With HSE12s, we obtain for the (110) face of MoRuAl (space group I4mm, No. 107) (thickness t = 10.4 Å) (remark: doubtful: it includes the strain energy of another functional's geometry) a surface energy of 2.7 J/m2.